* trigonal La$_3$RhAl$_3$Ge$_2$ [#157], neutral Ge monovacancy (V$_\text{Ge}$), 27-atom supercell: r²SCAN mean outward shift of the defect site's first shell of neighbours -0.020 Å, largest shift of a host atom 0.128 Å
* TaNb3Co8 [P3m1], neutral Nb vacancy (next to 12 Co and 4 Nb), 36-atom cell: r²SCAN mean outward shift of the defect site's first shell of neighbours -0.045 Å, largest shift of a host atom 0.225 Å